Computed values

DFT-r2SCAN run on Pd2As in P-62m, (10-10) surface, 11.6 Å film finished: electronic density of states near the Fermi level (within about 0.2 eV) = 0.442 states/eV per atom
DFT-PBEsol run on FeCoNi in I4mm, (110) surface, 3.5 Å film finished: specific surface energy = 2.68 J/m2
rSCAN run on InGaAl2N4 in Pm, Ge substituting for Al (site 2 of 2), 1 in 8 (remark: doubtful: it includes the strain energy of another functional's geometry) finished: ΔE_sub = 4.35 eV
DFT-PBEsol run on thortveitite-type scandium disilicate, neutral V(O) (site 3 of 3), simulation box of 33 atoms finished: largest atomic shift in the host crystal = 0.215 Å
DFT-PBEsol run on tetragonal InN2Sc in I41/amd, no. 141, neutral V(N), simulation box of 32 atoms finished: average outward breathing displacement of the defect's nearest neighbours = -0.009 Å, largest atomic shift in the host crystal = 0.209 Å
PET-OMAD-S (machine-learned potential) run on monoclinic PdPtSi2 in P21/m, no. 11 finished: B0 = 171 GPa
PET-OMat-S (machine-learned potential) run on orthorhombic AlSiY in Cmcm, no. 63, neutral V(Si), 36 atoms per supercell, pure elements as reference finished: ΔEf = 1.36 eV
PET-OMat-S (machine-learned potential) run on monoclinic Mg2SeTe4Zn3 in Cm, no. 8, neutral V(Mg) (next to 4 Te), 30 atoms per supercell, pure elements as reference finished: ΔEf = 3.02 eV
EAM (force field) run on orthorhombic AgAu2Pt3(010) in Amm2, no. 38, film thickness 4.2 Å finished: specific surface energy = 1.82 J/m2
DFT (LDA) run on cubic CuSe2 (copper diselenide) in Pa-3, no. 205, (001) surface, film thickness 6.0 Å finished: vacuum work function = 5.34 eV
SevenNet-0 (machine-learned potential) run on YGaN2 in P-4m2, Pb substituting for Y, 1 in 8 finished: ΔE_sub = 4.11 eV
DFT-PBEsol run on triclinic GeN8SiSn2Zn4 in P1, no. 1 finished: effective mass of electrons = 0.15 mₑ
PBE+D3(BJ) run on AuCu3Sn4 in P-3m1, (10-10) surface, 3.7 Å film finished: electronic density of states near the Fermi level (within about 0.2 eV) = 0.520 states/eV per atom
DFT-PBEsol run on ZnO in P42/mnm, (110) surface, 5.9 Å film finished: specific surface energy = 0.96 J/m2
DFT-PBE run on AlGaSb2 in P-4m2 finished: highest Gamma-point phonon wavenumber of the calculated cell = 315.8 cm-1, ΔH_mix relative to GaSb (F-43m) and AlSb (F-43m) = 3.558 meV per atom
DFT-r2SCAN run on monoclinic AsNbP3Ta3 in Cm, no. 8 finished: ΔEf = -0.94 eV/atom
HSE06@PBE run on rhombohedral Al2SeTe in R3m, no. 160, 2D sheet, 2-layer stack finished: computed VBM–CBM gap = 1.98 eV
PET-MAD-S 1.6 (machine-learned potential) run on monoclinic GeSiTi2 in C2/m, no. 12 finished: modulus of rigidity (Hill average) = 39.91 GPa, VRH Young's modulus = 108.2 GPa, Poisson's ratio from the Hill-averaged bulk and shear moduli = 0.355, longitudinal sound speed in the polycrystalline material = 5.753 km/s, vt (polycrystal) = 2.729 km/s, Debye characteristic temperature from elastic data = 368.9 K
DFT-PBEsol run on Cr3Si-type triniobium aluminide finished: electronic density of states near the Fermi level (within about 0.4 eV) = 1.262 states/eV per atom
DFT-HSE06 run on trigonal CdHgSTe(11-20) in P3m1, no. 156, film thickness 8.9 Å finished: computed smallest direct gap = 1.792 eV
DFT-r2SCAN run on orthorhombic FeNi(001) in Pmma, no. 51, film thickness 8.6 Å finished: specific surface energy = 2.10 J/m2
DFT-PBE run on ScVB2 in P21/m, (010) surface, 7.6 Å film finished: electronic density of states near the Fermi level (within about 0.2 eV) = 0.727 states/eV per atom
DFT-PBEsol run on rhombohedral LiNaNb2O6 in R3, no. 146 finished: computed VBM–CBM gap = 2.93 eV
DFT (LDA) run on AuCu3-type In3Sc(111), film thickness 5.1 Å (remark: doubtful) finished: electronic density of states near the Fermi level (within about 0.2 eV) = 1.011 states/eV per atom